The Cd<sub>In</sub>–V<sub>P</sub> complex in zincblende InP [F-43m, no. 216] (charge +2, atom: Cd with 3 P at 2.48 Å, part of the defect) was studied in r2SCAN, where its Bader charge of Cd (ground state) equals 0.55 e.